Computed values

crystal; symmetry; method; mean distance from the Ti site to its 3 nearest neighbours [Å]
Ti6AlGa2N3; C2/m; DFT-r2SCAN; 2.077